Calculated properties

According to r2SCAN+rVV10, Ba7TeSe5 [Cmcm, no. 63] has a 4p-projected electron count per Se site in the occupied bands of 5.4 and an occupied Se 4p band center relative to the Fermi level of -3.63 eV.